DFT results

We ran r²SCAN on Y substituting for In (6-fold site) in Ni2In3 (P-3m1) (16.7% Y) and found that its lattice constant a is 4.506 Å, its lattice constant c is 5.223 Å, its mean distance from the doped site to its 6 nearest neighbours is 2.716 Å and its change in volume per atom is 4.384 %.

We ran r²SCAN on LaHfAu<sub>2</sub>Ga<sub>2</sub> (Amm2) and found that its lattice constant a is 7.283 Å, its lattice constant b is 4.455 Å and its lattice constant c is 7.717 Å.